Computed values

Calculations on the reaction Ru(Me-amd)2(CO)2* → Ru(CH3NC(CH3)NCH2)(Me-amd)(CO)2* + H* on Ru(0001) precovered with 13.2 Al per nm² (1.59 nm² cell, Me-amd: N,N'-dimethylacetamidinate) with r²SCAN+rVV10//rev-vdW-DF2 (remark: the same calculation in rev-vdW-DF2 missed its lab check on clean surfaces' barriers; the barrier may be too high, as the path starts above the reactants' lowest state; the surface itself rearranges; the layer rearranges into a higher form than its reference, and a lower one may exist; the search may have missed a lower arrangement of the layer) yield an E_TS − E_IS, with the adsorbed reactant as initial state of 1.88 eV and a transition-state level on the energy profile, with the gas-phase reactant as zero of -0.43 eV.